First-principles data

Within ωB97X-D3(BJ), the gas-phase abstraction Ti(N(CH3)2)2Cl2 + H → Ti(N(CH3)2)2Cl + HCl is found to have a reaction entropy at 298 K and 1 bar of 47.7 J/(mol K) and a zero-point contribution to the reaction enthalpy of 11.1 kJ/mol.

Within ωB97X-D3(BJ), the gas-phase ligand exchange NbHF4 + SiH4 → NbH2F3 + SiH3F is found to have a reaction entropy at 298 K and 1 bar of 13.9 J/(mol K) and a zero-point contribution to the reaction enthalpy of 3.0 kJ/mol.

Within ωB97X-D3(BJ), the abstraction reaction MoOCl3 + SiCl3 → MoOCl2 + SiCl4 in the gas phase is found to have a reaction entropy at 298 K and 1 bar of -26.5 J/(mol K) and a zero-point contribution to the reaction enthalpy of 1.8 kJ/mol.

Within ωB97X-D3(BJ), the exchange reaction InH2(CH3)(g) + BH3(g) → InH3(g) + BH2CH3(g) is found to have a reaction entropy at 298 K and 1 bar of -4.5 J/(mol K) and a zero-point contribution to the reaction enthalpy of -0.6 kJ/mol.

the exchange reaction AlH2Cl(g) + SiH4(g) → AlH3(g) + SiH3Cl(g) was studied in ωB97X-D3(BJ), where its reaction entropy at 298 K and 1 bar equals 0.3 J/(mol K) and its zero-point contribution to the reaction enthalpy equals -2.6 kJ/mol.

Within ωB97X-D3(BJ), the gas-phase protolysis Ta((CH3)3CN)(N(CH3)2)3 + HCOOH → Ta((CH3)3CN)(N(CH3)2)2(HCOO) + HN(CH3)2 is found to have a reaction entropy at 298 K and 1 bar of -2.8 J/(mol K) and a zero-point contribution to the reaction enthalpy of 5.1 kJ/mol.

Within ωB97X-D3(BJ), the gas-phase protolysis MoCl4 + CH3CH2OH → Mo(CH3CH2O)Cl3 + HCl is found to have a reaction entropy at 298 K and 1 bar of -2.9 J/(mol K) and a zero-point contribution to the reaction enthalpy of -10.5 kJ/mol.

Within PBE0-D3(BJ), the gas-phase reaction Mo(CO)5(PH3) → Mo(CO)4(PH3) + CO (remark: this method missed its lab check) is found to have a reaction entropy at 298 K and 1 bar of 155 J/(mol K).

Within ωB97X-D3(BJ), the gas-phase protolysis NbH3Cp2 + HI → NbH2Cp2I + H2 is found to have a reaction entropy at 298 K and 1 bar of -33.2 J/(mol K) and a zero-point contribution to the reaction enthalpy of -1.4 kJ/mol.

Within ωB97X-D3(BJ), the gas-phase ligand exchange PtHCl(CO)2 + SiH4 → PtH2(CO)2 + SiH3Cl is found to have a reaction entropy at 298 K and 1 bar of 11.3 J/(mol K) and a zero-point contribution to the reaction enthalpy of 1.8 kJ/mol.